| compound | space group | case | theory | remark | result |
|---|---|---|---|---|---|
| C₂Si₃ | Imma, no. 74 | P = 1.5 GPa | r2SCAN meta-GGA | doubtful | density of states within about 0.2 eV of the Fermi energy 0.172 states/eV per atom |
| RuO2 | P42/mnm | +4.5% shear strain between [100] and [001] | TPSS | - | density of states within about 0.2 eV of the Fermi energy 0.542 states/eV per atom |
| Cs₃AuGe₄ | Pmmn, no. 59 | uniaxially strained by -1.5% along [010] | LAK | - | strain energy E_s 0.557 meV/atom; uniaxial tensile stress (negative in compression) -0.294 GPa |
| AgSbH₆ | P4/mmm, no. 123 | P4/mmm configuration, 67% heteroatomic pairs | MS2 | - | density of states within about 0.4 eV of the Fermi energy 0.134 states/eV per atom |
| Sr₂GaSiN | P2₁/m, no. 11 | - | SOGGA11 | - | volume 24.5 Å³/atom |
| NiTeO | P4/nmm, no. 129 | - | DFT (PBEsol) | - | density of states within about 0.4 eV of the Fermi energy 0.740 states/eV per atom |
| Pb₆S₂SeTe₃ | C2/m, no. 12 | (001)-plane biaxial strain: +1.5% | r2SCAN meta-GGA | doubtful | refractive index at a wavelength of 589 nm 6.308 |
| BaSn | P6₃/mmc, no. 194 | - | PET-OMat-S (machine-learned potential) | - | ΔH_f -0.54 eV per atom |